Computed values

[SOGGA] NbV5Ni2 [P-4m2, tetragonal]: cell volume per atom = 12.8 Å^3/atom